First-principles data

- (0001) surface of α-Al₂O₃, hydroxylated with 15.3 bridging OH per nm², reaction O-H* + SiHMe(OEt)2 → O-SiHMe(OEt)* + EtOH (first ligand exchange), A_cell = 1.37 nm²: r2SCAN+rVV10 saddle-point distance R(H···O) of the bond formed in the reaction 1.91 Å, saddle-point distance R(Si···O) of the bond formed in the reaction 1.75 Å, saddle-point distance R(O···H) of the bond broken in the reaction 0.98 Å, saddle-point distance R(Si···O) of the bond broken in the reaction 1.79 Å, TS imaginary frequency (lower bound) 922 cm-1
- α-cristobalite SiO₂(101) slab with 4.9 single Si–OH groups per square nanometer of surface, reaction O-La(iPrCp)2* + H2O + H2O → O-La(iPrCp)(OH)* + iPrCpH + H2O (co-reactant's ligand exchange; following O-H* + La(iPrCp)3 → O-La(iPrCp)2* + iPrCpH; the grafted La is bonded to two O and two OH of the surface), A_cell = 1.63 nm²: r2SCAN+rVV10 saddle-point distance R(H···O) of the bond formed in the reaction 1.51 Å, saddle-point distance R(H···C) of the bond formed in the reaction 1.32 Å, saddle-point distance R(La···O) of the bond formed in the reaction 2.54 Å, interatomic O-H distance at the TS for the shorter of two bonds that break 1.04 Å, interatomic O-H distance at the TS for the longer of two bonds that break 1.38 Å, La-C distance at the transition state (a bond that the reaction breaks, shortest of 5) 3.03 Å